Task: estimate the PBEsol result for Mg5SSe4 [I-4].
Answer: CBM effective mass 0.20 m_0

Task: estimate the HSE06 result for Ba2 Pd1 S1 [Imma, No. 74].
Answer: unit cell dimension a 9.115 Å, unit-cell edge length b 12.93 Å, c-axis lattice parameter 9.175 Å, theoretical density 5.074 g/cc, average nearest-neighbor distance ⟨d_NN⟩ 3.212 Å and average bond length from S to its 6 closest atoms 3.217 Å

Task: estimate the PBEsol result for the (101̄0) Al3 Ga2 Mg3 Pd1 surface [P6̄2m, No. 189] (film thickness 11.9 Å).
Answer: electron work function 4.01 eV

Q: What does HSE06 give for the (110) Cs3 H6 Ir1 surface [Fm3̄m, No. 225] (film thickness 12.7 Å)?
A: The ionisation energy is 3.87 eV.

Q: What does PET-MAD-S 1.6 (machine-learned potential) give for a Nb atom occupying a W lattice site in Rh9 Sc2 W1 [P4/mmm, No. 123] (1 in every 4 substituted)?
A: The substitution energy E_sub is -1.06 eV.

Q: What does HSE06 give for Co4Ni5 [I4/mmm]?
A: The total magnetic moment per atom is 1.29 μB/atom.

Task: estimate the r²SCAN result for the (110) surface of La2O [P4/mmm] (7.7 Å film) (remark: doubtful).
Answer: density of states N(E) averaged over approximately E_F ± 0.2 eV 0.832 states/eV per atom

Task: estimate the HSE06 result for LiScF4 [I41/a].
Answer: heat of formation -3.80 eV atom⁻¹

Task: estimate the r²SCAN result for MgLa2Cu2 [P4/mbm].
Answer: density of states N(E) averaged over approximately E_F ± 0.4 eV 0.816 states/eV per atom

Q: What does mBEEF give for the (001) Pt8 Te1 surface [I4/mmm, No. 139] (film thickness 7.9 Å) (remark: doubtful: it includes the strain energy of another functional's geometry)?
A: The surface energy is 1.59 J/m2.

Task: estimate the AM05 result for a neutral Ni-on-Zr antisite in Ni4 Si2 Zr3 [P31m, No. 157] (calculated in a cell of 27 atoms).
Answer: density of states N(E) averaged over approximately E_F ± 0.4 eV 0.780 states/eV per atom

Q: What does r²SCAN give for a neutral vanadium monovacancy in B6 Sc1 V2 [P6/mmm, No. 191] (calculated in a cell of 27 atoms)?
A: The average outward breathing displacement of the defect's nearest neighbours is 0.013 Å and the largest displacement of a host atom is 0.023 Å.